DFT results

When SrPdWO6 (P312) is calculated with r²SCAN (remark: without LO-TO splitting), the highest zone-center phonon is 773 cm⁻¹.
We ran r2SCAN+U on orthorhombic Cr$_{2}$TiO$_{5}$ (Cmcm, orthorhombic) (remark: without LO-TO splitting) and found that its highest zone-center phonon is 801 cm⁻¹.
When orthorhombic Sr$_{3}$SiO (Imma, orthorhombic) is calculated with r2SCAN+rVV10 (remark: without LO-TO splitting), the highest zone-center phonon is 360 cm⁻¹.
We ran r²SCAN on orthorhombic SrCuScSeS$_{2}$ (Cmcm, orthorhombic) (remark: without LO-TO splitting) and found that its highest zone-center phonon is 312 cm⁻¹.
When KB3H8 (P21/m) is calculated with r²SCAN (remark: without LO-TO splitting), the highest zone-center phonon is 2546 cm⁻¹.
When monoclinic Tm(SeO$_{3}$)F (P2$_{1}$/c, monoclinic) is calculated with r²SCAN (remark: without LO-TO splitting), the highest zone-center phonon is 842 cm⁻¹.
We ran r2SCAN+rVV10 on Bi3O2S3 (I4/mmm) (remark: has imaginary modes; without LO-TO splitting) and found that its highest zone-center phonon is 528 cm⁻¹.
We ran r²SCAN on Ba4YCuW2O12 (P4/mmm) (remark: has imaginary modes; without LO-TO splitting) and found that its highest zone-center phonon is 841 cm⁻¹.
We ran r2SCAN+U on Zn2FeV3O8 (R-3m) (remark: has imaginary modes; without LO-TO splitting) and found that its highest zone-center phonon is 702 cm⁻¹.
When MgCuAs (P4/nmm) is calculated with r²SCAN (remark: without LO-TO splitting), the highest zone-center phonon is 259 cm⁻¹.
We ran r²SCAN on monoclinic Ba$_{2}$Zn$_{2}$ClF$_{7}$ (P2$_{1}$/m, monoclinic) (remark: without LO-TO splitting) and found that its highest zone-center phonon is 498 cm⁻¹.
We ran r²SCAN on triclinic Ba$_{2}$(O$_{2}$)F$_{6}$ (P$\bar{1}$, triclinic) (remark: without LO-TO splitting) and found that its highest zone-center phonon is 1730 cm⁻¹.
When rhombohedral Cu$_{3}$TaTeS$_{3}$ (R3m, rhombohedral) is calculated with r²SCAN (remark: without LO-TO splitting), the highest zone-center phonon is 417 cm⁻¹.
When monoclinic HfTi$_{2}$O$_{6}$ (C2/m, monoclinic) is calculated with r²SCAN (remark: has imaginary modes; without LO-TO splitting), the highest zone-center phonon is 809 cm⁻¹.
When monoclinic CaB$_{6}$O$_{10}$ (P2$_{1}$/c, monoclinic) is calculated with r²SCAN (remark: without LO-TO splitting), the highest zone-center phonon is 1513 cm⁻¹.
We ran r2SCAN+rVV10 on rhombohedral MgIn$_{2}$Te$_{4}$ (R$\bar{3}$m, rhombohedral) (remark: without LO-TO splitting) and found that its highest zone-center phonon is 228 cm⁻¹.